Simulation summary

Crystal, System, Method, Remark, Result
"a stack of MoSe2, WSe2 and WSe2 (bottom to top) in AbA BcB CbC stacking", "sites lettered from the bottom, anions in capitals, strained to a common lattice", DFT-LDA, not checked against measurements, lattice parameter 3.250 Å; electrostatic potential step Δφ across the slab (vacuum above minus below) -22.3 mV; 2D electric polarization along the upward surface normal -0.197 pC/m
5-layer stack of WS2 in AbA CaC AbA CaC AcA stacking, "sites lettered from the bottom, anions in capitals", rev-vdW-DF2, not checked against measurements, lattice constant (fixed at the monolayer value) 3.170 Å; interlayer E_bind (per interface) 22.62 meV/Å^2; electrostatic potential step Δφ across the slab (vacuum above minus below) 61.1 mV; 2D electric polarization along the upward surface normal 0.541 pC/m
antiparallel bilayer of GaSe-type AlS on H-MoTe2 sliding from AbA BaaB to AbA CbbC stacking, "sites lettered from the bottom, anions in capitals, strained to a common lattice", r2SCAN+rVV10, not checked against measurements, lattice parameter 3.547 Å; biaxial strain of the H-MoTe2 layer 0.3 %; biaxial strain of the GaSe-type AlS layer -0.28 %; change in the electrostatic potential step (top vacuum minus bottom vacuum) 40.3 mV; switchable 2D polarization (half the absolute change in out-of-plane dipole moment per unit area) 0.179 pC/m; interlayer binding energy (in AbA BaaB stacking) 17.29 meV/Å²
a 5-layer stack of H-MoTe2 in AbA BcB AbA BcB AbA stacking, "sites lettered from the bottom, anions in capitals", rev-vdW-DF2, not checked against measurements, lattice constant (fixed at the monolayer value) 3.523 Å; interlayer E_bind (per interface) 22.83 meV/Å^2; electrostatic potential step Δφ across the slab (vacuum above minus below) 0.0 mV; 2D electric polarization along the upward surface normal 0.000 pC/m
a parallel bilayer of WSi2N4 on MoSi2N4 sliding from AbBcBbA BcCaCcB to AbBcBbA CaAbAaC stacking, "sites lettered from the bottom, anions in capitals, strained to a common lattice", DFT-LDA, not checked against measurements, lattice parameter 2.882 Å; change in the electrostatic potential step (top vacuum minus bottom vacuum) -275.8 mV; switchable 2D polarization (half the absolute change in out-of-plane dipole moment per unit area) 1.221 pC/m; sliding barrier (out of AbBcBbA CaAbAaC stacking) 9.89 meV per unit cell; sliding barrier per area (out of AbBcBbA CaAbAaC stacking) 1.375 meV/Å²; sliding barrier (out of AbBcBbA BcCaCcB stacking) 9.83 meV per unit cell
an antiparallel bilayer of SnS2 on HfS2 sliding from AbC AcB to AbC BaC stacking, "sites lettered from the bottom, anions in capitals, strained to a common lattice", r2SCAN+rVV10, not checked against measurements, lattice parameter 3.641 Å; equi-biaxial in-plane strain ε∥ in HfS2 0.38 %; equi-biaxial in-plane strain ε∥ in SnS2 -0.39 %; change in the electrostatic potential step (top vacuum minus bottom vacuum) -47.2 mV; switchable 2D polarization (half the absolute change in out-of-plane dipole moment per unit area) 0.209 pC/m; interlayer binding energy (in AbC AcB stacking) 16.24 meV/Å²
R-stacked bilayer MoS2 sliding from the AbA BcB to the AbA CaC configuration, "at +1% biaxial strain, sites lettered from the bottom, anions in capitals", rev-vdW-DF2, not checked against measurements, lattice parameter fixed to that of the isolated monolayer at the same strain 3.195 Å; change in the electrostatic potential step (top vacuum minus bottom vacuum) 133.5 mV; switchable 2D polarization (half the absolute change in out-of-plane dipole moment per unit area) 0.591 pC/m; monolayer (1L) 2D stiffness C11 128.1 N/m; monolayer (1L) 2D stiffness C12 30.4 N/m
3-layer stack of GaSe in AbbA BccB AbbA stacking, "sites lettered from the bottom, anions in capitals", r2SCAN+rVV10, -, lattice constant (fixed at the monolayer value) 3.751 Å